With PBEsol, we obtain for In<sub>4</sub>C<sub>2</sub>SSe (I-4) a heat of formation of 0.17 eV per atom.